First-principles data

Task: estimate the hybrid DFT (HSE06) result for rhombohedral C2CdK2O6 [R-3m, rhombohedral].
Answer: computed least direct gap 4.60 eV and computed band gap with spin-orbit coupling 4.60 eV